Task: estimate the PET-OMat-S (machine-learned potential) result for Fe3Ni3Ga2 in Fmmm (remark: doubtful: it relaxed to a cell whose proportions differ from the given one's by over 8%).
Answer: volume 11.9 Å³ per atom

Q: What does WC give for MgHg2S3 in Cc, No. 9 (+1.2% uniaxial strain parallel to [010])?
A: The calculated band gap is 0.71 eV.